Calculated properties

gaseous Fe(NO), name: nitrosyliron by ωB97M-V without VV10//ωB97X-D3(BJ) (remark: not checked against measurements; a ground state's spin is unsure; spin-contaminated) => mean static electronic polarizability volume α′ 9.41 Å³
gaseous OsCl3, name: osmium trichloride by ωB97M-V without VV10//ωB97X-D3(BJ) (remark: not checked against measurements) => mean static electronic polarizability volume α′ 12.6 Å³
gaseous Mo(allyl)(CO)2, name: (allyl)dicarbonylmolybdenum by ωB97M-V without VV10//ωB97X-D3(BJ) (remark: not checked against measurements; a ground state's spin is unsure) => mean static electronic polarizability volume α′ 16.8 Å³
gaseous SeH, name: selenium monohydride by ωB97M-V without VV10//ωB97X-D3(BJ) (remark: not checked against measurements) => mean static electronic polarizability volume α′ 4.32 Å³
gaseous TiCl(OMe)3, name: chlorotrimethoxotitanium by ωB97M-V without VV10//ωB97X-D3(BJ) (remark: not checked against measurements) => mean static electronic polarizability volume α′ 15.8 Å³
gaseous MoCl4(NEtMe), name: tetrachloro(ethylmethylamido)molybdenum by ωB97M-V without VV10//ωB97X-D3(BJ) (remark: not checked against measurements) => mean static electronic polarizability volume α′ 22.9 Å³
gaseous SiF3(NH3), name: amminetrifluorosilicon by ωB97M-V without VV10//ωB97X-D3(BJ) (remark: not checked against measurements) => mean static electronic polarizability volume α′ 6.56 Å³
gaseous Ni(CO)(PF3), name: carbonyl(trifluorophosphine)nickel by ωB97M-V without VV10//ωB97X-D3(BJ) (remark: not checked against measurements) => mean static electronic polarizability volume α′ 10.5 Å³
gaseous Ru(CO)4(NMe3), name: tetracarbonyl(trimethylamine)ruthenium by ωB97M-V without VV10//ωB97X-D3(BJ) (remark: not checked against measurements) => mean static electronic polarizability volume α′ 21.4 Å³
gaseous BeF, name: beryllium monofluoride by ωB97M-V without VV10//ωB97X-D3(BJ) (remark: not checked against measurements) => mean static electronic polarizability volume α′ 4.19 Å³
gaseous Hf(NEt2)3, name: tris(diethylamido)hafnium by ωB97M-V without VV10//ωB97X-D3(BJ) (remark: not checked against measurements) => mean static electronic polarizability volume α′ 34.7 Å³
gaseous PtF5, name: platinum pentafluoride by ωB97M-V without VV10//ωB97X-D3(BJ) (remark: not checked against measurements) => mean static electronic polarizability volume α′ 7.39 Å³